Relaxed structures from a DFT study of Zn on Hf's site near the interface of amorphous HfO2 on amorphous InGaZnO4

They can include metastable forms and reference structures, such as a clean host or a free molecule. Learned potentials proposed many of the starting structures, and made any amorphous part.

A periodic cell (Ga20Hf39In20O160Zn21, charge -1, net moment 1 μB), relaxed in r2SCAN:
260
Lattice="11 0 0 0 11 0 0 0 26.3517" pbc="T T T"
O 7.854 1 0.088
O 6.031 8.428 0.113
In 1.648 9.34 0.147
O 4.376 5.718 0.44
O 5.022 0.175 0.499
O 3.396 8.296 0.648
Ga 0.871 4.318 0.708
In 9.519 2.137 0.856
O 10.386 5.582 0.888
Zn 5.183 2.072 1.009
O 0.2 7.948 1.149
Zn 6.967 7.535 1.611
O 7.593 9.766 1.573
O 7.178 5.453 1.667
In 9.683 9.513 1.831
In 4.811 9.583 1.791
O 0.721 10.307 1.822
In 1.885 1.039 1.902
Zn 7.233 0.605 2.05
O 0.734 2.829 1.983
O 1.842 5.355 1.988
O 3.629 2.182 2.235
Ga 8.994 5.518 2.222
In 3.615 6.633 2.173
O 6.587 2.447 2.358
O 8.762 7.446 2.356
Ga 0.649 6.758 2.484
O 9.208 3.681 2.645
O 9.215 0.903 2.659
Zn 6.165 4.248 2.849
O 5.33 7.768 2.787
O 3.182 10.45 2.849
Zn 2.936 3.812 2.91
O 1.979 7.817 3.157
O 5.825 10.875 3.397
O 4.507 4.913 3.481
Ga 1.587 9.612 3.562
Zn 4.212 0.945 3.723
O 10.459 5.929 3.658
Zn 8.114 2.459 3.808
In 0.084 3.839 3.781
O 10.326 9.298 3.918
O 1.204 0.62 4.092
O 7.639 5.981 4.544
In 9.104 7.604 4.522
In 10.169 0.386 4.575
O 1.973 4.008 4.601
In 5.765 7.163 4.743
Ga 6.816 10.375 4.834
O 3.658 6.816 4.99
O 7.261 8.644 4.998
O 6.784 3.238 5.063
O 8.158 0.655 5.237
O 10.197 2.638 5.204
O 3.721 1.738 5.409
O 2.036 9.434 5.441
In 3.632 4.799 5.569
Ga 7.25 4.796 5.894
In 1.997 0.626 6.084
Zn 5.421 2.155 6.067
Ga 2.978 8.021 6.144
O 5.955 0.089 6.327
O 5.623 5.581 6.338
O 9.901 7.532 6.478
O 10.938 10.759 6.496
O 4.735 8.475 6.737
Zn 0.371 8.819 6.759
Ga 10.626 3.069 6.941
Ga 7.727 0.981 7.077
O 0.06 4.78 7.443
O 8.326 4.903 7.397
O 1.8 7.453 7.425
Ga 4.859 10.15 7.476
O 0.987 1.935 7.615
O 3.253 4.492 7.595
Ga 9.746 6.112 7.589
O 6.451 2.241 7.717
Zn 5.552 6.965 7.722
O 3.123 10.736 7.709
O 9.18 2.179 7.763
Zn 1.727 5.627 8.102
O 8.444 10.61 8.086
In 10.387 0.412 8.443
O 7.192 7.274 8.687
O 0.577 9.559 8.842
In 7.791 3.47 8.922
O 5.731 10.414 9.051
Zn 2.026 2.289 9.159
Ga 4.194 4.538 9.263
O 4.502 6.446 9.255
O 10.244 6.695 9.33
In 7.547 9.197 9.262
Ga 2.361 10.006 9.256
Zn 5.499 1.394 9.44
O 3.932 2.679 9.556
O 6.092 4.481 10.002
O 3.628 8.911 10
O 2.39 5.405 10.112
Ga 10.886 8.351 10.074
O 2.15 0.476 10.29
O 7.17 1.967 10.289
O 10.086 0.948 10.416
Ga 3.145 7.146 10.537
O 9.024 3.978 10.578
In 6.322 6.595 10.555
O 9.261 9.05 10.61
Ga 9.628 5.702 10.778
O 1.339 2.767 10.943
O 1.384 7.912 11.069
O 6.475 8.772 11.089
Ga 4.91 9.845 11.1
O 5.056 0.672 11.31
In 8.306 0.647 11.366
Zn 0.646 0.625 11.561
In 3.388 1.844 11.573
Ga 1.704 4.419 11.639
O 8.178 6.441 11.618
Zn 6.752 3.333 11.705
O 0.002 5.228 11.9
O 4.535 6.75 11.872
O 3.496 3.924 12.138
In 9.871 3.23 12.432
In 8.58 8.453 12.56
O 0.279 9.957 12.557
O 4.222 9.416 12.782
O 7.939 2.17 12.888
Ga 4.459 5.236 12.887
Ga 1.06 8.336 12.961
O 8.044 10.501 13.027
O 6.181 4.531 13.125
O 10.793 1.567 13.195
O 2.648 1.022 13.327
O 2.017 6.705 13.441
O 10.392 7.493 13.356
Zn 5.519 8.268 13.493
O 1.186 3.927 13.582
Zn 7.76 5.784 13.69
O 7.213 7.62 13.841
O 9.4 4.604 13.967
Zn 10.312 10.73 13.969
Hf 0.23 5.731 14.122
Zn 3.289 10.331 14.16
Hf 1.447 2.137 14.473
Hf 7.437 0.971 14.628
O 4.265 5.534 14.713
O 1.851 8.869 14.736
O 5.668 2.265 15.064
Hf 2.991 7.152 15.27
O 4.714 8.233 15.327
Hf 5.671 4.244 15.4
O 8.996 10.893 15.381
O 0.691 0.333 15.515
O 7.356 5.19 15.63
O 8.444 2.36 15.723
O 6.113 10.834 15.724
O 2.897 2.647 15.84
O 1.653 5.665 15.821
O 0.099 2.812 15.923
O 10.203 6.025 15.896
O 3.368 10.757 16.052
Hf 9.196 4.276 16.179
Hf 4.543 1.279 16.529
Hf 10.02 1.169 16.583
Hf 1.308 9.749 16.724
Hf 5.86 9.044 16.785
O 7.531 8.037 16.942
O 2.399 7.865 17.135
O 10.803 8.271 17.127
O 5.403 4.284 17.332
Hf 0.594 6.424 17.441
Hf 1.783 3.383 17.479
O 10.886 4.354 17.653
O 10.508 10.614 17.813
O 8.307 4.628 17.931
O 5.094 7.409 17.9
O 5.872 1.471 18.037
Hf 6.755 6.121 18.165
Hf 9.052 8.748 18.167
O 9.33 1.963 18.31
O 3.489 2.3 18.259
O 2.279 10.281 18.337
O 5.116 9.921 18.52
O 7.965 10.393 18.546
O 1.038 2.003 18.632
O 2.113 5.179 18.55
Hf 3.55 8.511 19.014
Hf 5.248 3.215 19.16
O 8.116 7.199 19.233
Hf 9.826 3.751 19.291
O 10.58 6.195 19.298
Hf 9.691 0.393 19.667
Hf 2.575 0.856 19.675
O 5.838 5.31 19.695
O 1.665 7.814 19.7
Hf 6.327 0.244 19.762
O 9.992 9.044 19.993
O 6.86 2.503 20.185
O 4.577 1.262 20.364
Hf 1.384 5.811 20.375
O 8.604 4.747 20.486
O 0.567 0.198 20.582
O 4.273 7.6 20.645
O 3.008 9.941 20.615
O 0.405 4.077 20.686
O 9.709 2.194 20.773
O 4.204 3.818 20.79
O 8.111 0.163 20.92
Hf 9.268 6.626 20.924
Hf 0.829 9.166 21.084
O 2.305 2.048 21.341
O 6.003 9.903 21.439
Hf 4.667 5.717 21.589
Hf 7.563 3.533 21.772
O 0.151 7.044 21.761
Hf 0.417 2.261 21.858
O 7.978 7.804 21.888
O 2.562 5.921 21.961
Hf 4.143 2.323 22.324
O 6.508 5.185 22.283
Hf 4.191 9.214 22.258
Hf 7.932 9.767 22.411
O 2.111 8.657 22.591
O 10.072 9.655 22.573
O 4.053 0.219 22.836
O 8.947 5.536 22.807
O 6.167 2.397 22.892
O 5.093 7.37 23.082
O 4.159 4.274 23.206
O 8.696 2.855 23.305
O 0.731 0.856 23.358
O 0.398 3.403 23.501
Hf 1.516 6.941 23.499
Hf 7.266 6.688 23.558
O 8.373 0.108 24.011
O 7.25 8.713 24.113
Zn 10.311 10.751 24.168
O 3.279 2.115 24.294
Hf 9.681 4.395 24.371
O 3.949 9.253 24.497
Hf 7.284 1.968 24.612
O 0.101 5.907 24.572
O 6.095 0.267 24.657
O 2.986 6.289 24.686
Hf 4.088 0.228 24.878
O 5.905 5.844 24.896
O 0.735 8.352 24.909
Hf 1.186 2.026 24.962
Hf 3.982 4.347 25.169
O 8.532 6.259 25.2
Hf 4.578 7.418 25.309
O 5.568 3.081 25.738
O 8.247 3.541 25.682
O 10.715 0.776 25.799
Hf 10.202 7.257 25.844
Hf 7.372 9.953 25.786
O 10.755 3.307 25.921
O 2.262 3.666 26.01
O 9.255 9.096 26.003
O 2.319 0.399 26.092
Zn 6.861 4.809 26.232

A periodic cell (Ga20Hf39In20O160Zn21, charge +2), relaxed in r2SCAN:
260
Lattice="11 0 0 0 11 0 0 0 26.3517" pbc="T T T"
O 7.861 0.97 0.128
O 6.046 8.431 0.141
In 1.646 9.315 0.142
O 4.403 5.724 0.437
O 4.971 0.218 0.475
O 3.412 8.293 0.637
Ga 0.883 4.316 0.712
In 9.473 2.214 0.905
O 10.368 5.553 0.87
Zn 5.17 2.117 1.023
O 0.205 7.927 1.154
O 7.581 9.781 1.604
O 7.18 5.453 1.715
Zn 6.973 7.542 1.657
In 9.708 9.513 1.842
In 4.802 9.585 1.773
O 0.727 10.312 1.793
In 1.878 1.049 1.913
Zn 7.238 0.619 2.049
O 0.73 2.837 1.991
O 1.859 5.365 1.976
O 3.629 2.189 2.229
Ga 9.011 5.524 2.238
In 3.647 6.624 2.203
O 6.643 2.447 2.317
O 8.763 7.463 2.354
Ga 0.683 6.767 2.502
O 9.216 0.874 2.645
O 9.206 3.678 2.667
O 5.34 7.793 2.8
O 3.196 10.465 2.833
Zn 2.946 3.817 2.923
Zn 6.226 4.226 2.971
O 2.009 7.838 3.143
O 5.85 10.918 3.357
O 4.521 4.899 3.477
O 10.461 5.937 3.64
Ga 1.603 9.621 3.571
Zn 4.206 0.951 3.725
In 0.096 3.846 3.799
Zn 8.18 2.453 3.9
O 10.345 9.29 3.911
O 1.207 0.614 4.081
In 9.111 7.613 4.543
In 10.178 0.365 4.589
O 1.98 4.022 4.603
O 7.638 6.002 4.551
In 5.767 7.204 4.778
Ga 6.817 10.4 4.824
O 6.751 3.286 5.016
O 3.661 6.823 4.964
O 7.275 8.676 4.968
O 8.153 0.689 5.224
O 10.171 2.638 5.194
O 3.718 1.744 5.398
O 2.063 9.449 5.434
In 3.634 4.818 5.583
Ga 7.243 4.822 5.907
In 2.003 0.623 6.091
Zn 5.408 2.168 6.072
Ga 2.983 8.021 6.133
O 5.95 0.092 6.318
O 5.618 5.601 6.344
O 9.898 7.53 6.489
O 10.944 10.746 6.492
O 4.75 8.467 6.725
Zn 0.376 8.806 6.785
Ga 10.612 3.066 6.943
Ga 7.723 0.975 7.086
O 0.055 4.777 7.434
O 8.325 4.891 7.399
O 1.806 7.447 7.408
Ga 4.863 10.143 7.474
O 0.978 1.931 7.602
O 3.259 4.504 7.605
Ga 9.743 6.107 7.6
O 6.439 2.241 7.713
O 3.131 10.735 7.711
O 9.167 2.172 7.76
Zn 5.54 6.963 7.751
Zn 1.719 5.625 8.106
O 8.442 10.594 8.068
In 10.384 0.402 8.441
O 7.197 7.261 8.691
O 0.574 9.548 8.837
In 7.793 3.468 8.931
O 5.734 10.412 9.059
Zn 2.011 2.284 9.153
Ga 4.185 4.535 9.284
O 4.512 6.441 9.295
O 10.244 6.687 9.339
In 7.572 9.178 9.262
Ga 2.353 10.006 9.253
Zn 5.497 1.413 9.431
O 3.928 2.668 9.547
O 6.091 4.468 10.019
O 3.623 8.906 9.986
O 2.384 5.416 10.116
Ga 10.888 8.344 10.08
O 2.137 0.474 10.289
O 7.163 1.951 10.284
O 10.087 0.954 10.406
O 8.992 3.98 10.603
In 6.335 6.581 10.563
Ga 3.142 7.15 10.55
O 9.266 9.052 10.613
Ga 9.62 5.702 10.79
O 1.349 2.772 10.94
Ga 4.929 9.85 11.019
O 1.387 7.919 11.082
O 6.474 8.761 11.092
O 5.043 0.679 11.278
In 8.317 0.649 11.37
Zn 0.635 0.611 11.56
In 3.366 1.854 11.57
Ga 1.701 4.425 11.64
O 8.18 6.451 11.64
Zn 6.77 3.352 11.709
O 10.991 5.218 11.91
O 4.546 6.79 11.919
O 3.508 3.943 12.11
In 9.863 3.234 12.447
In 8.597 8.46 12.573
O 0.26 9.954 12.566
O 4.286 9.509 12.759
O 7.931 2.174 12.889
Ga 4.464 5.237 12.894
Ga 1.047 8.336 12.968
O 8.062 10.506 13.034
O 6.194 4.549 13.144
O 10.786 1.564 13.193
O 2.65 1.021 13.327
O 2.014 6.702 13.447
O 10.388 7.486 13.369
Zn 5.513 8.253 13.399
O 1.193 3.924 13.582
Zn 7.764 5.806 13.713
O 7.203 7.644 13.854
O 9.391 4.606 13.988
Zn 10.286 10.733 13.971
Hf 0.228 5.724 14.126
Zn 3.273 10.328 14.149
Hf 1.436 2.133 14.466
Hf 7.437 0.982 14.629
O 4.255 5.51 14.724
O 1.863 8.871 14.725
O 5.669 2.266 15.061
O 4.73 8.217 15.246
Hf 2.994 7.131 15.26
Hf 5.685 4.244 15.393
O 8.985 10.896 15.399
O 0.683 0.329 15.523
O 8.441 2.368 15.736
O 7.356 5.222 15.675
O 6.105 10.84 15.719
O 2.892 2.625 15.839
O 1.655 5.653 15.828
O 0.099 2.81 15.931
O 10.206 6.029 15.906
O 3.375 10.731 16.05
Hf 9.198 4.279 16.184
Hf 4.531 1.273 16.507
Hf 10.016 1.167 16.592
Hf 5.853 9.04 16.727
Hf 1.31 9.746 16.711
O 7.529 8.052 16.939
O 2.405 7.866 17.123
O 10.808 8.275 17.135
O 5.407 4.285 17.33
Hf 0.599 6.424 17.435
Hf 1.784 3.386 17.466
O 10.887 4.354 17.654
O 5.074 7.405 17.843
O 10.499 10.613 17.837
O 5.86 1.462 18.032
O 8.313 4.626 17.959
Hf 6.77 6.114 18.132
Hf 9.053 8.757 18.158
O 9.339 1.971 18.331
O 3.491 2.297 18.253
O 2.283 10.275 18.334
O 2.12 5.175 18.549
O 5.129 9.9 18.497
O 1.045 2.017 18.649
O 7.976 10.404 18.565
Hf 3.55 8.507 18.978
Hf 5.245 3.222 19.138
O 8.124 7.195 19.217
Hf 9.828 3.766 19.293
O 10.59 6.172 19.308
Hf 6.317 0.236 19.739
Hf 9.67 0.402 19.677
Hf 2.566 0.859 19.655
O 5.841 5.32 19.68
O 1.67 7.806 19.685
O 9.991 9.005 20.018
O 6.845 2.493 20.179
O 4.57 1.244 20.359
Hf 1.401 5.8 20.367
O 8.616 4.754 20.524
O 0.552 0.206 20.577
O 4.276 7.595 20.624
O 2.992 9.93 20.612
O 0.423 4.062 20.692
O 9.666 2.214 20.809
O 4.202 3.811 20.775
O 8.082 0.171 20.932
Hf 9.285 6.65 20.905
Hf 0.859 9.161 21.054
O 2.313 2.026 21.353
O 5.987 9.879 21.424
Hf 4.686 5.708 21.561
Hf 0.417 2.266 21.826
Hf 7.582 3.48 21.76
O 0.165 7.053 21.763
O 7.97 7.8 21.885
O 2.581 5.918 21.957
Hf 4.179 9.183 22.235
Hf 4.151 2.317 22.3
O 6.525 5.144 22.283
Hf 7.875 9.753 22.389
O 2.108 8.654 22.592
O 10.021 9.725 22.558
O 4.092 0.203 22.829
O 8.973 5.553 22.821
O 6.17 2.362 22.913
O 5.102 7.346 23.064
O 4.174 4.263 23.193
O 0.762 0.815 23.336
O 8.663 2.861 23.366
O 0.371 3.364 23.5
Hf 7.266 6.665 23.535
Hf 1.514 6.929 23.488
O 8.312 0.084 24.034
O 7.226 8.694 24.118
Zn 10.261 10.838 24.065
O 3.26 2.1 24.263
Hf 9.677 4.385 24.402
O 3.948 9.242 24.484
O 0.113 5.876 24.576
O 6.084 0.263 24.749
Hf 7.236 2.016 24.662
O 3.003 6.284 24.686
Hf 4.038 0.219 24.858
Hf 1.186 2.034 24.946
O 5.902 5.834 24.894
O 0.734 8.318 24.912
Hf 3.978 4.36 25.151
O 8.526 6.234 25.195
Hf 4.582 7.424 25.303
O 10.649 0.771 25.671
O 5.569 3.082 25.728
O 8.239 3.542 25.755
Hf 7.405 9.911 25.783
O 10.76 3.279 25.938
Hf 10.213 7.228 25.852
O 2.264 3.663 25.994
O 9.246 9.059 26.045
O 2.279 0.394 26.067
Zn 6.856 4.856 26.271

A periodic cell (Ga20Hf39In20O160Zn21, charge +3, net moment 1 μB), relaxed in r2SCAN:
260
Lattice="11 0 0 0 11 0 0 0 26.3517" pbc="T T T"
O 7.878 0.983 0.112
In 1.692 9.295 0.144
O 6.031 8.418 0.154
O 5.111 0.151 0.478
O 4.35 5.749 0.469
Ga 0.888 4.342 0.696
O 3.402 8.243 0.701
O 10.384 5.566 0.886
Zn 5.181 2.086 0.984
In 9.418 2.29 0.961
O 0.184 7.964 1.117
Zn 6.951 7.484 1.611
O 7.593 9.816 1.589
O 7.16 5.419 1.692
In 4.799 9.584 1.782
In 9.713 9.568 1.805
O 0.738 10.33 1.767
In 1.867 1.073 1.911
O 1.917 5.443 1.912
Zn 7.213 0.628 2.021
O 0.801 2.926 2.032
O 3.646 2.175 2.206
Ga 8.991 5.543 2.245
O 6.688 2.458 2.26
O 8.751 7.48 2.299
Ga 0.653 6.771 2.434
In 3.613 6.697 2.455
O 9.19 0.901 2.665
O 9.207 3.7 2.679
O 5.378 7.812 2.826
O 3.188 10.456 2.843
Zn 2.917 3.806 2.876
Zn 6.212 4.203 2.966
O 1.915 7.857 3.185
O 5.87 10.95 3.358
O 4.505 4.872 3.456
O 10.453 5.962 3.618
Ga 1.57 9.652 3.58
Zn 4.195 0.951 3.714
In 0.097 3.887 3.831
Zn 8.183 2.455 3.915
O 10.346 9.328 3.879
O 1.196 0.631 4.074
O 7.673 6.03 4.541
In 9.148 7.64 4.521
In 10.171 0.386 4.6
O 1.994 4.091 4.578
In 5.835 7.26 4.813
Ga 6.834 10.434 4.827
O 3.699 6.849 4.88
O 6.735 3.313 4.986
O 7.332 8.722 4.974
O 8.153 0.725 5.243
O 10.17 2.655 5.2
O 3.714 1.755 5.386
O 2.071 9.47 5.433
In 3.667 4.824 5.56
Ga 7.259 4.838 5.888
In 2.006 0.631 6.092
Zn 5.402 2.175 6.07
Ga 2.992 8.022 6.079
O 5.946 0.096 6.32
O 5.634 5.636 6.315
O 9.914 7.531 6.478
O 10.945 10.744 6.488
O 4.76 8.459 6.698
Zn 0.396 8.799 6.786
Ga 10.608 3.066 6.957
Ga 7.721 0.984 7.101
O 0.067 4.777 7.422
O 8.335 4.883 7.382
O 1.835 7.421 7.353
Ga 4.859 10.136 7.462
O 0.981 1.929 7.601
O 3.303 4.51 7.587
Ga 9.752 6.107 7.588
O 6.435 2.252 7.706
O 3.135 10.734 7.71
O 9.167 2.17 7.772
Zn 5.526 6.953 7.763
Zn 1.74 5.61 8.082
O 8.434 10.593 8.067
In 10.384 0.388 8.437
O 7.196 7.246 8.677
O 0.582 9.524 8.822
In 7.789 3.472 8.933
O 5.721 10.415 9.06
Zn 2.002 2.264 9.164
Ga 2.35 10.002 9.248
Ga 4.188 4.525 9.291
O 4.519 6.435 9.314
O 10.248 6.674 9.332
In 7.598 9.155 9.251
Zn 5.491 1.421 9.415
O 3.93 2.649 9.551
O 6.091 4.461 10.015
O 3.616 8.893 9.975
O 2.386 5.403 10.1
Ga 10.896 8.327 10.076
O 2.143 0.461 10.294
O 7.142 1.937 10.283
O 10.092 0.94 10.397
O 8.98 3.968 10.609
In 6.347 6.571 10.568
Ga 3.138 7.136 10.552
O 9.277 9.04 10.604
Ga 9.623 5.688 10.786
O 1.363 2.764 10.945
Ga 4.958 9.832 10.933
O 1.393 7.907 11.082
O 6.48 8.744 11.065
O 5.049 0.655 11.308
In 8.325 0.651 11.368
Zn 0.633 0.591 11.562
In 3.36 1.857 11.582
Ga 1.702 4.423 11.642
O 8.191 6.452 11.634
Zn 6.784 3.359 11.715
O 10.991 5.204 11.908
O 4.541 6.824 11.938
O 3.521 3.958 12.092
In 9.864 3.231 12.465
In 8.626 8.459 12.577
O 0.236 9.929 12.555
O 4.365 9.61 12.742
O 7.935 2.171 12.881
Ga 4.467 5.251 12.898
Ga 1.041 8.319 12.971
O 8.041 10.498 13.018
O 6.197 4.561 13.138
O 10.791 1.55 13.184
O 2.656 1.006 13.328
O 2.015 6.686 13.447
O 10.393 7.47 13.384
Zn 5.539 8.279 13.382
O 1.199 3.913 13.581
Zn 7.769 5.81 13.729
O 7.215 7.649 13.84
O 9.392 4.602 13.997
Zn 10.298 10.724 13.977
Hf 0.229 5.709 14.143
Zn 3.268 10.318 14.165
Hf 1.438 2.122 14.469
Hf 7.431 0.968 14.622
O 4.259 5.502 14.728
O 1.884 8.873 14.697
O 5.665 2.254 15.056
O 4.723 8.237 15.194
Hf 3.001 7.119 15.255
Hf 5.687 4.231 15.394
O 8.98 10.882 15.387
O 0.682 0.311 15.518
O 8.438 2.358 15.72
O 7.352 5.215 15.681
O 6.104 10.83 15.721
O 2.889 2.606 15.842
O 1.656 5.648 15.831
O 0.099 2.794 15.925
O 10.208 6.012 15.922
O 3.375 10.712 16.071
Hf 9.195 4.266 16.201
Hf 4.534 1.259 16.514
Hf 10.009 1.158 16.581
Hf 5.845 9.025 16.717
Hf 1.311 9.731 16.715
O 7.521 8.045 16.935
O 2.413 7.864 17.106
O 10.816 8.257 17.134
O 5.399 4.272 17.328
Hf 1.773 3.348 17.474
Hf 0.612 6.406 17.45
O 10.89 4.333 17.658
O 5.063 7.388 17.82
O 10.484 10.599 17.833
O 5.862 1.458 18.036
O 8.31 4.632 17.967
Hf 6.766 6.105 18.127
Hf 9.055 8.754 18.146
O 9.336 1.988 18.305
O 3.479 2.268 18.258
O 2.252 10.247 18.356
O 5.135 9.891 18.5
O 1.032 1.965 18.648
O 2.123 5.13 18.558
O 7.98 10.407 18.572
Hf 3.567 8.485 18.972
Hf 5.228 3.215 19.129
O 8.101 7.197 19.22
Hf 9.831 3.786 19.313
O 10.599 6.118 19.331
Hf 9.659 0.427 19.645
Hf 6.313 0.238 19.719
Hf 2.545 0.847 19.663
O 5.843 5.303 19.69
O 1.696 7.737 19.658
O 10.008 8.877 19.986
O 6.836 2.503 20.173
O 4.553 1.251 20.367
Hf 1.396 5.73 20.379
O 8.628 4.792 20.543
O 0.495 0.151 20.621
O 4.3 7.607 20.638
O 2.987 9.908 20.604
O 4.151 3.821 20.748
O 0.422 4.016 20.73
O 9.667 2.205 20.771
O 8.101 0.146 20.936
Hf 9.275 6.71 20.894
Hf 0.872 9.098 20.985
O 2.255 1.967 21.393
Hf 4.673 5.717 21.542
O 5.961 9.92 21.462
Hf 7.545 3.545 21.727
O 0.169 7.051 21.77
Hf 0.354 2.2 21.891
O 2.57 5.943 21.977
O 7.995 7.866 21.953
Hf 4.147 9.204 22.24
Hf 4.125 2.304 22.257
O 6.498 5.204 22.315
Hf 7.789 9.831 22.445
O 2.095 8.664 22.59
O 10.056 9.561 22.561
O 4.009 0.21 22.841
O 6.166 2.395 22.885
O 8.953 5.614 22.87
O 4.151 4.26 23.143
O 5.074 7.366 23.117
O 8.71 2.881 23.251
O 0.501 0.847 23.496
O 0.432 3.416 23.511
Hf 1.507 6.952 23.478
Hf 7.255 6.701 23.566
O 8.443 0.119 24.026
O 7.18 8.721 24.151
O 3.275 2.147 24.288
Hf 9.715 4.383 24.326
Zn 10.337 10.451 24.381
Hf 7.324 1.93 24.528
O 3.905 9.272 24.538
O 6.097 0.264 24.578
O 0.09 5.941 24.605
O 2.969 6.294 24.731
Hf 4.104 0.251 24.859
O 0.651 8.446 24.877
Hf 1.224 2.041 24.965
O 5.809 5.804 24.999
Hf 3.993 4.296 25.068
O 8.455 6.286 25.27
Hf 4.538 7.46 25.298
O 5.568 3.088 25.723
O 8.279 3.502 25.656
Hf 10.154 7.259 25.847
Hf 7.311 9.98 25.765
O 10.753 3.236 25.932
O 2.263 3.704 25.986
O 9.258 9.183 25.971
O 2.305 0.406 26.076
O 10.796 0.753 26.071
Zn 6.93 4.766 26.231
